compound  space group  case  functional  remark  calculated band gap [eV]  experimental value
Au₂In  I4/mcm  (101) surface plane, 13.6 Å film  HSE12s  -  0.00  -
CaZn₃Ge₂  C2/m  (100) surface plane, 7.2 Å film  HSE12s  -  0.00  -
K2BF6  Cm  (010) surface, 7.8 Å film  DFT (r2SCAN)  -  0.00  -
ThRh₂B₂C  I4/mmm  (100) surface plane, 7.7 Å film  hybrid DFT (HSE06)  -  0.00  -
Nb₂VAu  P4/mmm  -  hybrid DFT (HSE06)  -  0.00  -
CaZrP₂  -  (112̄0)-oriented film, about 9 Å thick (on the ordered crystal's own axes), with Ba for the outermost Ca  HSE12s+SOC  doubtful: so small a gap may close between the k-points  0.08  -
titanium orthosilicate  P4̄2₁m  -  HSE12  -  3.94  -
InGa2Al3P6  C2  (100) surface, 5.9 Å film  DFT (r2SCAN)  -  0.84  -
MoPt₃  Pmmm  (110) surface plane, 6.8 Å film  HSEsol  -  0.00  -
LaTaGe  P4/nmm  (100) surface, 8.1 Å film  HSEsol  -  0.00  -
Ca₄Al₂N  -  (110)-oriented film, about 8 Å thick (on the ordered crystal's own axes)  HSE12s  -  0.00  -
β-NaFeO2-type lithium indium disulfide  -  (100) surface plane, 10.3 Å film  MVS  -  2.66  bulk LiInS2 (Pna21): band gap 3.59 eV (298 K)
MgCdZn₂Te₄  R3m  (112̄0) surface plane, 4.4 Å film  hybrid DFT (HSE06)  -  3.19  -
Y3Rh2Zn3  P-62m  -  DFT (PBEsol)  -  0.00  -
Zr₃S₃Se₂Te  Cm  two-dimensional crystal, 1 layer  DFT (LDA)  doubtful: the gap is so narrow that the bands may be crossed or inverted  0.07  -
plutonium  Fddd  (110) surface plane, 10.3 Å film  hybrid DFT (HSE06)  -  0.00  bulk Pu (γ, orthorhombic, Fddd): band gap 0 eV (metallic, no gap)